Calculated properties

rev-vdW-DF2 gives substitutional CH at the Te site in a freestanding GaTe monolayer (remark: not checked against measurements) a formation energy when neutral (from graphite, H2 gas and solid Te) of 2.33 eV.